Simulation summary

- C on Si's site near the interface of nitrided SiO2 on 4H-SiC(11-20), 0.9 Å into the 4H-SiC from interface 2, at a site bonded to 1 C + 2 N + 1 O: HISS (remark: one site in one model; the same calculation in HSE06 missed its lab check) transition level above valence band of 4H-SiC (+1/0) 0.31 eV